First-principles data

formula & space group & method & result \\
\hline
Ba$_{2}$Sr$_{2}$Au$_{3}$ & I2$_{1}$3 & DFT-r2SCAN & Sr quadrupolar coupling constant C$_{Q}$ (absolute value) 5.57 MHz; position of the highest-frequency peak in the strontium NQR spectrum 0.928 MHz \\
CaCu4Si3 & P4/mmm & DFT-r2SCAN & Cu quadrupolar coupling constant C$_{Q}$ (absolute value) 10.9 MHz; position of the highest-frequency peak in the copper NQR spectrum 5.49 MHz \\
Sc2Co2Ge2C & C2/m & DFT-r2SCAN & Co quadrupolar coupling constant C$_{Q}$ (absolute value) 25.8 MHz; position of the highest-frequency peak in the cobalt NQR spectrum 5.44 MHz; electric field gradient (EFG) V$_{zz}$ at germanium nuclei 8.88 ×10²¹ V/m²; asymmetry parameter of the electric field gradient at Ge 0.11; Ge quadrupolar coupling constant C$_{Q}$ (absolute value) 42.1 MHz; position of the highest-frequency peak in the germanium NQR spectrum 7.01 MHz \\
ScMn$_{2}$SiC & Cmcm & DFT-r2SCAN & Mn quadrupolar coupling constant C$_{Q}$ (absolute value) 22.1 MHz; position of the highest-frequency peak in the manganese NQR spectrum 5.93 MHz; electric field gradient (EFG) V$_{zz}$ at silicon nuclei 3.29 ×10²¹ V/m²; asymmetry parameter of the electric field gradient at Si 0.41; electric field gradient (EFG) V$_{zz}$ at carbon nuclei -3.21 ×10²¹ V/m²; asymmetry parameter of the electric field gradient at C 0.41 \\
RbCuMnS$_{2}$ & I-4m2 & DFT-r2SCAN & Cu quadrupolar coupling constant C$_{Q}$ (absolute value) 0.320 MHz; position of the highest-frequency peak in the copper NQR spectrum 0.160 MHz; electric field gradient (EFG) V$_{zz}$ at manganese nuclei 1.79 ×10²¹ V/m²; asymmetry parameter of the electric field gradient at Mn 0.00; Mn quadrupolar coupling constant C$_{Q}$ (absolute value) 14.3 MHz; position of the highest-frequency peak in the manganese NQR spectrum 4.28 MHz \\
C$_{22}$H$_{34}$CoN$_{2}$O$_{20}$Zn & P-1 & r2SCAN+U+rVV10 & Zn quadrupolar coupling constant C$_{Q}$ (absolute value) 4.09 MHz; position of the highest-frequency peak in the zinc NQR spectrum 1.09 MHz; electric field gradient (EFG) V$_{zz}$ at cobalt nuclei -10.4 ×10²¹ V/m²; asymmetry parameter of the electric field gradient at Co 0.67; Co quadrupolar coupling constant C$_{Q}$ (absolute value) 106 MHz; position of the highest-frequency peak in the cobalt NQR spectrum 21.6 MHz \\
zirconium diantimonide & I4/mcm & DFT-r2SCAN & Sb quadrupolar coupling constant C$_{Q}$ (absolute value) 257 MHz; position of the highest-frequency peak in the antimony NQR spectrum 70.0 MHz \\
AgPdTeO$_{6}$ & P-31c & DFT-r2SCAN & O quadrupolar coupling constant C$_{Q}$ (absolute value) 9.13 MHz; position of the highest-frequency peak in the oxygen NQR spectrum 2.72 MHz \\
Y$_{5}$Al$_{2}$Bi & I4/mcm & DFT-r2SCAN & Bi quadrupolar coupling constant C$_{Q}$ (absolute value) 191 MHz; position of the highest-frequency peak in the bismuth NQR spectrum 31.8 MHz \\
NiInNbSe$_{3}$ & P2$_{1}$/m & DFT-r2SCAN & In quadrupolar coupling constant C$_{Q}$ (absolute value) 92.8 MHz; position of the highest-frequency peak in the indium NQR spectrum 14.3 MHz; electric field gradient (EFG) V$_{zz}$ at niobium nuclei -5.11 ×10²¹ V/m²; asymmetry parameter of the electric field gradient at Nb 0.58; Nb quadrupolar coupling constant C$_{Q}$ (absolute value) 39.5 MHz; position of the highest-frequency peak in the niobium NQR spectrum 6.40 MHz \\
GdMgPt & P-62m & DFT-r2SCAN & Mg quadrupolar coupling constant C$_{Q}$ (absolute value) 3.26 MHz; position of the highest-frequency peak in the magnesium NQR spectrum 0.896 MHz \\
CaGeWO$_{6}$ & P-31c & DFT-r2SCAN & Ge quadrupolar coupling constant C$_{Q}$ (absolute value) 2.14 MHz; position of the highest-frequency peak in the germanium NQR spectrum 0.356 MHz; electric field gradient (EFG) V$_{zz}$ at tungsten nuclei 11.5 ×10²¹ V/m²; asymmetry parameter of the electric field gradient at W 0.00; electric field gradient (EFG) V$_{zz}$ at oxygen nuclei 4.02 ×10²¹ V/m²; asymmetry parameter of the electric field gradient at O 0.64 \\
Ti$_{4}$MoSe$_{4}$ & I4/m & DFT-r2SCAN & Mo quadrupolar coupling constant C$_{Q}$ (absolute value) 6.28 MHz; position of the highest-frequency peak in the molybdenum NQR spectrum 1.88 MHz; electric field gradient (EFG) V$_{zz}$ at selenium nuclei 8.40 ×10²¹ V/m²; asymmetry parameter of the electric field gradient at Se 0.25 \\
ScVF7 & Cmcm & r2SCAN+U & V quadrupolar coupling constant C$_{Q}$ (absolute value) 6.00 MHz; position of the highest-frequency peak in the vanadium NQR spectrum 1.29 MHz \\
Rb$_{4}$MgBr$_{6}$ & R-3c & r2SCAN+rVV10 & Br quadrupolar coupling constant C$_{Q}$ (absolute value) 73.8 MHz; position of the highest-frequency peak in the bromine NQR spectrum 37.3 MHz \\
TiMnGa$_{4}$ & P4/mmm & DFT-r2SCAN & Mn quadrupolar coupling constant C$_{Q}$ (absolute value) 48.6 MHz; position of the highest-frequency peak in the manganese NQR spectrum 14.6 MHz; electric field gradient (EFG) V$_{zz}$ at gallium nuclei 15.2 ×10²¹ V/m²; asymmetry parameter of the electric field gradient at Ga 0.68; Ga quadrupolar coupling constant C$_{Q}$ (absolute value) 62.8 MHz; position of the highest-frequency peak in the gallium NQR spectrum 33.7 MHz \\
Cs2Ag2MgBr6 & R-3m & r2SCAN+rVV10 & Br quadrupolar coupling constant C$_{Q}$ (absolute value) 159 MHz; position of the highest-frequency peak in the bromine NQR spectrum 80.8 MHz \\
SrPd$_{4}$SbP$_{2}$ & P4/mmm & DFT-r2SCAN & Sb quadrupolar coupling constant C$_{Q}$ (absolute value) 90.5 MHz; position of the highest-frequency peak in the antimony NQR spectrum 27.1 MHz; electric field gradient (EFG) V$_{zz}$ at phosphorus nuclei 5.46 ×10²¹ V/m²; asymmetry parameter of the electric field gradient at P 0.00 \\
Rb$_{2}$SeBr$_{4}$Cl$_{2}$ & I4/mmm & r2SCAN+rVV10 & Cl quadrupolar coupling constant C$_{Q}$ (absolute value) 42.3 MHz; position of the highest-frequency peak in the chlorine NQR spectrum 21.2 MHz \\
CrSbO$_{2}$F$_{6}$ & P-1 & r2SCAN+U+rVV10 & Sb quadrupolar coupling constant C$_{Q}$ (absolute value) 82.8 MHz; position of the highest-frequency peak in the antimony NQR spectrum 22.1 MHz \\
CuGa & C2/m & DFT-r2SCAN & Ga quadrupolar coupling constant C$_{Q}$ (absolute value) 22.4 MHz; position of the highest-frequency peak in the gallium NQR spectrum 11.7 MHz \\
CsBaTa$_{6}$Cl$_{18}$ & P-31c & r2SCAN+rVV10 & Ba quadrupolar coupling constant C$_{Q}$ (absolute value) 6.98 MHz; position of the highest-frequency peak in the barium NQR spectrum 3.49 MHz; electric field gradient (EFG) V$_{zz}$ at tantalum nuclei -23.6 ×10²¹ V/m²; asymmetry parameter of the electric field gradient at Ta 0.04; Ta quadrupolar coupling constant C$_{Q}$ (absolute value) 1812 MHz; position of the highest-frequency peak in the tantalum NQR spectrum 388 MHz \\
K$_{2}$Cu$_{2}$GeS$_{4}$ & P2/c & DFT-r2SCAN & Ge quadrupolar coupling constant C$_{Q}$ (absolute value) 5.26 MHz; position of the highest-frequency peak in the germanium NQR spectrum 0.810 MHz \\
Sc$_{2}$Al$_{3}$Ge & R-3m & DFT-r2SCAN & Al quadrupolar coupling constant C$_{Q}$ (absolute value) 6.55 MHz; position of the highest-frequency peak in the aluminum NQR spectrum 1.89 MHz; electric field gradient (EFG) V$_{zz}$ at germanium nuclei 0.07 ×10²¹ V/m²; asymmetry parameter of the electric field gradient at Ge 0.00; Ge quadrupolar coupling constant C$_{Q}$ (absolute value) 0.351 MHz; position of the highest-frequency peak in the germanium NQR spectrum 0.058 MHz \\
CaRuO$_{4}$ & Pbcn & DFT-r2SCAN & Ru quadrupolar coupling constant C$_{Q}$ (absolute value) 91.7 MHz; position of the highest-frequency peak in the ruthenium NQR spectrum 26.4 MHz \\
Sc$_{2}$Ni$_{2}$Zn$_{3}$ & C2/m & DFT-r2SCAN & Ni quadrupolar coupling constant C$_{Q}$ (absolute value) 18.9 MHz; position of the highest-frequency peak in the nickel NQR spectrum 9.56 MHz \\
CsCuMnCl$_{5}$ & C2/c & r2SCAN+U+rVV10 & Cu quadrupolar coupling constant C$_{Q}$ (absolute value) 80.5 MHz; position of the highest-frequency peak in the copper NQR spectrum 40.2 MHz; electric field gradient (EFG) V$_{zz}$ at manganese nuclei 4.07 ×10²¹ V/m²; asymmetry parameter of the electric field gradient at Mn 0.92; Mn quadrupolar coupling constant C$_{Q}$ (absolute value) 32.5 MHz; position of the highest-frequency peak in the manganese NQR spectrum 8.69 MHz \\
C$_{12}$H$_{14}$N$_{2}$O$_{2}$S$_{4}$ & P2$_{1}$/c & r2SCAN+rVV10 & N quadrupolar coupling constant C$_{Q}$ (absolute value) 3.07 MHz; position of the highest-frequency peak in the nitrogen NQR spectrum 2.41 MHz \\
TaNi$_{5}$Cu$_{2}$ & I4/mmm & DFT-r2SCAN & Cu quadrupolar coupling constant C$_{Q}$ (absolute value) 0.952 MHz; position of the highest-frequency peak in the copper NQR spectrum 0.476 MHz \\
CrMnGaC & R3m & DFT-r2SCAN & Mn quadrupolar coupling constant C$_{Q}$ (absolute value) 6.73 MHz; position of the highest-frequency peak in the manganese NQR spectrum 2.02 MHz; electric field gradient (EFG) V$_{zz}$ at gallium nuclei -10.8 ×10²¹ V/m²; asymmetry parameter of the electric field gradient at Ga 0.00; Ga quadrupolar coupling constant C$_{Q}$ (absolute value) 44.8 MHz; position of the highest-frequency peak in the gallium NQR spectrum 22.4 MHz \\
ThHfN$_{2}$Se & P2$_{1}$/m & DFT-r2SCAN & Hf quadrupolar coupling constant C$_{Q}$ (absolute value) 2825 MHz; position of the highest-frequency peak in the hafnium NQR spectrum 604 MHz; electric field gradient (EFG) V$_{zz}$ at selenium nuclei 4.15 ×10²¹ V/m²; asymmetry parameter of the electric field gradient at Se 0.65 \\
Na$_{2}$TiO$_{2}$S & C2/c & DFT-r2SCAN & O quadrupolar coupling constant C$_{Q}$ (absolute value) 0.518 MHz; position of the highest-frequency peak in the oxygen NQR spectrum 0.140 MHz; electric field gradient (EFG) V$_{zz}$ at sulfur nuclei 3.05 ×10²¹ V/m²; asymmetry parameter of the electric field gradient at S 0.37; S quadrupolar coupling constant C$_{Q}$ (absolute value) 5.11 MHz; position of the highest-frequency peak in the sulfur NQR spectrum 2.61 MHz \\